Computed values

Crystal  Symmetry  Functional  Result
Zn5PdIr  #123  r2SCAN  average Bader volume of Ir 21.6 Å^3; average Bader volume of Pd 19.6 Å^3; average Bader volume of Zn 12.9 Å^3
ThMnCsS3  #63  r2SCAN+rVV10  Mn 3d contribution to N(EF) in states per eV per Mn atom 0.54; Th 6d contribution to N(EF) in states per eV per Th atom 0.30; Th 5f contribution to N(EF) in states per eV per Th atom 0.20; S 3p contribution to N(EF) in states per eV per S atom 0.019
TaTlTeO6  #149  HSE06  calculated smallest direct gap 2.49 eV; calculated band gap with SOC 2.49 eV; calculated direct gap Eg,dir with spin-orbit coupling included 2.49 eV
Cr3CoNa3O8  #166  r2SCAN+U  spacing between the uppermost valence band and the next one of like spin 0.05 eV
In2AgSe4  #111  r2SCAN+rVV10  calculated Eg 0.00 eV
UAcCeS6  #163  r2SCAN+rVV10  nearest-neighbour bond length d(U–S) 2.61 Å; nearest-neighbour bond length d(Ce–S) 2.71 Å; nearest-neighbour bond length d(Ac–S) 3.00 Å
VTaO4  #12  r2SCAN+U  EFG tensor eigenvalue Vzz for Ta 6.18 ×10²¹ V/m²; Ta quadrupolar asymmetry parameter ηQ 0.69; Ta quadrupolar coupling constant CQ (absolute value) 474 MHz; Ta NQR frequency ν_NQR (highest line) 96.4 MHz; EFG tensor eigenvalue Vzz for V -7.67 ×10²¹ V/m²; V quadrupolar asymmetry parameter ηQ 0.33
Co3TaB2  #74  r2SCAN  intraband plasma frequency 2.91 eV; RMS Fermi velocity 2.53 ×10⁵ m/s; interconnect figure of merit ρλ 16.2 ×10⁻¹⁶ Ω m²; ωp,min 1.80 eV; maximum Drude plasma frequency 4.10 eV; product of bulk resistivity and mean free path (ρ0λ) along the optimal axis 8.83 ×10⁻¹⁶ Ω m²